DFT results

* LaAuAl [P-62m], on the lattice of LaNiAl: MN12-L (remark: doubtful) DOS near E<sub>F</sub> (about ±0.2 eV) 0.344 states/eV per atom